First-principles data

Calculations on Zr4GeCdC2 in P-6m2 with r²SCAN yield a formation enthalpy of -0.8 eV atom⁻¹. Calculations on BaSrAgSb in F-43m with PET-MAD-S 1.6 (machine-learned potential) yield a formation enthalpy of -0.8 eV atom⁻¹. With PET-MAD-S 1.6 (machine-learned potential), we obtain for ZnSnF6 in R-3 a formation enthalpy of -2.7 eV atom⁻¹. With HSE06, we obtain for CaMg2Ru in Cmcm (remark: doubtful: it includes the strain energy of another functional's geometry) a formation enthalpy of 0.0 eV atom⁻¹. Calculations on Ca4AsSe2Cl in I4/mmm with r²SCAN yield a formation enthalpy of -2.1 eV atom⁻¹. With HSE06, we obtain for CaBeNH in P3m1 a formation enthalpy of -0.6 eV atom⁻¹. With PET-OMat-S (machine-learned potential), we obtain for Cr4IrRhSi2 in P-4m2 a formation enthalpy of -0.3 eV atom⁻¹. With PET-OMat-S (machine-learned potential), we obtain for Ti2MnAu2CoAl2 in P-4m2 a formation enthalpy of -0.4 eV atom⁻¹. With PBEsol, we obtain for Mn2CrSnS6 in R3 a formation enthalpy of -0.5 eV atom⁻¹. Calculations on B5N2P2Sb in R3m with SevenNet-0 (machine-learned potential) (remark: doubtful: it relaxed to a cell whose proportions differ from the given one's by over 8%) yield a formation enthalpy of 0.0 eV atom⁻¹. Calculations on CdZnGeO4 in P2/m with MACE-MPA-0 (machine-learned potential) yield a formation enthalpy of -1.5 eV atom⁻¹. With MS2, we obtain for MgLaScO4 in Aem2 (remark: doubtful: it includes the strain energy of another functional's geometry) a formation enthalpy of -3.3 eV atom⁻¹.